TiN (100), bare, reaction WCl5 → WCl4* + Cl* at a full inhibitor layer of bis(dimethylamino)dimethylsilane (bound by SiMe2(NMe2)2 → SiC4H12N* + C2H6N*; 1.1 per nm²), less one molecule per cell,, 1.78 nm² periodic slab model | rev-vdW-DF2//r2SCAN+rVV10 (remark: not checked against measurements; its electronic state is in doubt) | transition-state level, with the zero of energy at the separated reactants -4.51 eV | reaction barrier from the adsorbed state 0.91 eV | transition-state energy difference between the inhibited and uninhibited surfaces (inhibited − uninhibited, each at its best site) -0.26 eV | adsorbed-product state energy with respect to the isolated reactants -5.46 eV
a-HfO2 slab with 6.7 surface OH per nm², reaction O-[C3H9Si]* + Hf(NEtMe)4 → O-Hf(NEtMe)3* + [C3H9Si]NEtMe (Hf(NEtMe)4 = tetrakis(ethylmethylamido)hafnium) at a full inhibitor layer of (dimethylamino)trimethylsilane (bound by SiMe3(NMe2) + H* → SiC3H9* + C2H7N; 2.5 per nm²), less one molecule per cell,, 1.19 nm² periodic slab model | r2SCAN+rVV10 (remark: not checked against measurements; one patch of a glass that a learned potential made; other bonds change too) | transition-state level, with the zero of energy at the separated reactants 0.10 eV | adsorbed-product state energy with respect to the isolated reactants -1.41 eV | overall reaction energy, separated reactants to separated products -0.71 eV
bare Ru(0001) surface, reaction Ru(acac)2(CO)2 → Ru(acac)2(CO)* + CO* (Ru(acac)2(CO)2 = bis(acetylacetonato)dicarbonylruthenium) at a full inhibitor layer of aniline (bound by aniline → C6H6N* + ½ H2; 1.9 per nm²), less one molecule per cell,, 1.57 nm² periodic slab model | r2SCAN+rVV10 (remark: not checked against measurements) | transition-state level, with the zero of energy at the separated reactants -3.05 eV | reaction barrier from the adsorbed state 0.10 eV | transition-state energy difference between the inhibited and uninhibited surfaces (inhibited − uninhibited, each at its best site) 0.77 eV | adsorbed-product state energy with respect to the isolated reactants -3.57 eV
amorphous Si3N4 with 4.3 NH2 and 4.3 NH per nm², reaction N-H* + HfCpCl3 → N-Hf(C5H5)Cl2* + HCl (HfCpCl3 = trichloro(cyclopentadienyl)hafnium) at a full inhibitor layer of acetic acid (bound by AcOH + NH2* → C2H3O2* + NH3; 4.3 per nm²), less one molecule per cell,, 1.16 nm² cell | rev-vdW-DF2//r2SCAN+rVV10 (remark: not checked against measurements; its edge-sharing tetrahedra may be unusually reactive; one patch of a glass that a learned potential made; the slab has a lower form) | transition-state level, with the zero of energy at the separated reactants 0.41 eV | reaction barrier from the adsorbed state 1.59 eV | transition-state energy difference between the inhibited and uninhibited surfaces (inhibited − uninhibited, each at its best site) 0.91 eV | adsorbed-product state energy with respect to the isolated reactants 0.41 eV | overall reaction energy, separated reactants to separated products 0.10 eV
Cu2O(100) with 5.6 bridging OH/nm² (model of native copper oxide), reaction O-[C3H9Si]* + MoCl5 → O-MoCl4* + [C3H9Si]Cl at a full inhibitor layer of (dimethylamino)trimethylsilane (bound by SiMe3(NMe2) + H* → SiC3H9* + C2H7N; 2.8 per nm²), 1.43 nm² periodic slab model | HSE06-D3(BJ)//r2SCAN+rVV10 (remark: not checked against measurements; an unconfirmed saddle; its electronic state is in doubt) | transition-state level, with the zero of energy at the separated reactants 1.94 eV
a-SiO2 slab with 4.1 surface OH per nm², reaction [C2F3O2]* + Mo(CO)6 → [C2F3O2]Mo(CO)5* + CO at a full inhibitor layer of CF3COOH (bound by CF3COOH + OH* → C2O2F3* + H2O; 3.4 per nm²), 1.45 nm² periodic slab model | rev-vdW-DF2//r2SCAN+rVV10 (remark: not checked against measurements; an unconfirmed saddle; one patch of a glass that a learned potential made; the slab has a lower form) | transition-state level, with the zero of energy at the separated reactants 1.01 eV | reaction barrier from the adsorbed state 1.46 eV
amorphous SiOₓ with x = 1.75 (modelled as Si40O70), reaction Si-O + NH3 → Si-NH2 + H-O of one molecule with one Si-O bond, at one 1.61 Å bond picked as typical, with the attacked Si bonded to 4 O, and the leaving O to 2 Si at an angle of 142° to the bond | rev-vdW-DF2 on r2SCAN+rVV10 geometries (remark: barely checked against measurements; the glass is a bond-switching model; probably about 0.2 eV too low, to judge by coupled cluster on molecules) | transition state energy E_TS (referenced to the free gas and pristine glass) 1.63 eV
a-Ta2O5 slab with 4.7 surface OH per nm², reaction [C2H3O2]* + MoCl5 → Cl* + [C2H3O2]MoCl4* at a full inhibitor layer of acetic acid (bound by AcOH + OH* → C2H3O2* + H2O; 3.9 per nm²), 1.27 nm² periodic slab model | optB88-vdW//r2SCAN+rVV10 (remark: not checked against measurements; from a constrained structure, not a true saddle; one patch of a glass that a learned potential made; the slab has a lower form) | transition-state level, with the zero of energy at the separated reactants -0.95 eV | reaction barrier from the adsorbed state 0.56 eV
a-Al2O3 slab with 7.2 surface OH per nm², reaction [CH3S]* + Mo(CO)6 → [CH3S]Mo(CO)5* + CO at a full inhibitor layer of methanethiol (bound by MeSH + OH* → CH3S* + H2O; 4.5 per nm²), 1.11 nm² periodic slab model | ωB97M-V//r2SCAN+rVV10 (remark: not checked against measurements; one patch of a glass that a learned potential made; the slab has a lower form) | transition-state level, with the zero of energy at the separated reactants 0.50 eV | reaction barrier from the adsorbed state 1.26 eV | adsorbed-product state energy with respect to the isolated reactants 0.08 eV | overall reaction energy, separated reactants to separated products 0.09 eV
bare Cu(111) surface, reaction [C4H9S]* + SiH2I2 → I* + [C4H9S]SiH2I* at a full inhibitor layer of butanethiol (bound by BuSH → C4H9S* + ½ H2; 6.1 per nm²), 1.48 nm² periodic slab model | optB88-vdW//r2SCAN+rVV10 (remark: not checked against measurements; a higher saddle may lie on the way; an inhibitor lifts off the surface, over an unknown barrier; includes a rearrangement of the surface; the top may be a constrained point on the way into the layer) | transition-state level, with the zero of energy at the separated reactants 1.92 eV
bare W(110) surface, reaction [C4H10O3P]H* + Hf(NMe2)4 → [C4H10O3P]Hf(NMe2)3* + HNMe2 (Hf(NMe2)4 = tetrakis(dimethylamido)hafnium) at a full inhibitor layer of butylphosphonic acid (bound by BuPO3H2 → PC4H10O3* + ½ H2; 5.4 per nm²), less one molecule per cell,, 1.48 nm² periodic slab model | optB88-vdW//r2SCAN+rVV10 (remark: not checked against measurements; the reference layer relaxed to a lower form) | transition-state level, with the zero of energy at the separated reactants 0.50 eV | reaction barrier from the adsorbed state 1.40 eV
Si27C18O45H54 model of organosilicate glass (SiCOH) with a methyl-to-silicon ratio of 2:3, reaction Si-O + H2S → Si-SH + H-O of one molecule with one Si-O bond, lowest of all such bonds tested | r2SCAN on r2SCAN+rVV10 geometries (remark: barely checked against measurements; the glass is a bond-switching model; probably about 0.2 eV too low, to judge by coupled cluster on molecules) | transition state energy E_TS (referenced to the free gas and pristine glass) 1.66 eV
a-TiO2 slab with 4.1 surface OH per nm², reaction MoCl5 → MoCl4* + Cl* at a full inhibitor layer of acetylacetone (enol) (bound by Hacac + OH* → C5H7O2* + H2O; 2.0 per nm²), 1.46 nm² periodic slab model | rev-vdW-DF2//r2SCAN+rVV10 (remark: not checked against measurements; from a constrained structure, not a true saddle; one patch of a glass that a learned potential made; the top may be a constrained point on the way into the layer) | transition-state level, with the zero of energy at the separated reactants -0.62 eV | transition-state energy difference between the inhibited and uninhibited surfaces (inhibited − uninhibited, each at its best site) 0.49 eV
Si2N2O (amorphous), reaction Si-N + NH3 → Si-NH2 + H-N of one molecule with one Si-N bond, lowest of all such bonds tested | r2SCAN on r2SCAN+rVV10 geometries (remark: barely checked against measurements; a learned potential made the glass; probably about 0.2 eV too low, to judge by coupled cluster on molecules) | transition state energy E_TS (referenced to the free gas and pristine glass) 0.33 eV
bare Mo(110), reaction MoO2Cl2 → MoO2Cl* + Cl* at a full inhibitor layer of chlorotrimethylsilane (bound by SiMe3Cl → SiC3H9* + Cl*; 2.0 per nm²), 1.54 nm² cell | optB88-vdW//r2SCAN+rVV10 (remark: not checked against measurements; an unconfirmed saddle; the inhibitors move aside, over an unknown barrier) | transition-state level, with the zero of energy at the separated reactants -3.52 eV | reaction barrier from the adsorbed state 0.11 eV